## zincblende GaP in F$\bar{4}$3m, cubic, nearest-neighbor N$_\text{P}$–Mg$_\text{Ga}$ pair, charge state -1, C_3v symmetry
r2SCAN results
average N–Ga bond length (3 bonds of the defect N, 64-site supercell, single k-point): 2.014 Å
d(Mg–N) at the defect (64-atom host supercell, 1 k-point): 2.112 Å
net μ$_{spin}$: 0 Bohr magnetons